Ca<sub>3</sub>F<sub>8</sub>Pb [Cmmm], (001) biaxial strain, ε = +1.5%
functional: PET-MAD-S 1.6 (machine-learned potential)
total energy per atom referenced to zero strain: 2.433 meV atom⁻¹
mean in-plane normal stress in the tension-positive convention: 1.795 GPa

ordered GaP<sub>0.75</sub>As<sub>0.25</sub> [Amm2]
functional: LDA
volume: 20.2 A^3/atom